Calculations on the reaction O-[C3H9Si]* + MoO2Cl2 → O-MoO2Cl* + [C3H9Si]Cl at a full inhibitor layer of (dimethylamino)trimethylsilane (bound by SiMe3(NMe2) + H* → SiC3H9* + C2H7N; 3.0 per nm²), less one molecule per cell, on hydroxylated m-ZrO2(-111) with 4.5 × 10¹⁴ bridging OH/cm² (1.33 nm² periodic slab, gas held at 10 Pa) with transition-state theory on optB88-vdW//r2SCAN+rVV10 (remark: not checked against measurements; with estimated vibrations) yield a common logarithm of the net per-site reaction rate in s⁻¹ at 250 °C, competition from other reactions ignored of -1.3, a common logarithm of the net per-site reaction rate in s⁻¹ at 400 °C, competition from other reactions ignored of 1.2 and a common logarithm of the net per-site reaction rate in s⁻¹ at 550 °C, competition from other reactions ignored of 0.8.
With optB88-vdW//rev-vdW-DF2, we obtain for the CH3N(CH2)CH3 adsorbate on Pt(111) (remark: the same calculation in rev-vdW-DF2 missed its lab check) an E_f [CH4(g)/NH3(g)/H2(g) reference] of 1.47 eV.
Calculations on breakdown of Ti(HBr)(NH2)Br already adsorbed on N/Ti-terminated TiN(100) into Ti(NH2)Br* and HBr* with rev-vdW-DF2 (remark: freeing the products takes more than this barrier; a reactant or product has no intact minimum) yield a dTS(Ti-Br), breaking bond of 3.38 angstrom, a TS imaginary mode frequency with a frozen slab (absolute value) of 28 cm⁻¹, a net Bader charge of the adsorbate at the transition state of -0.15 e and a zero-point vibrational energy correction to the forward reaction barrier of 0.00 eV.
Calculations on Ca-Hf co-doped wurtzite AlN with 12.5% Ca and 12.5% Hf on the cation sites (zero stress, one Al36Ca6Hf6N48 special quasirandom structure (SQS), single-domain) with HSE (remark: not checked against measurements) yield an e33 of 1.94 C/m², an e31 of -0.65 C/m², an e15 of -0.28 C/m² and a piezoelectric stress constant e31,f of a clamped thin film of -1.60 C/m².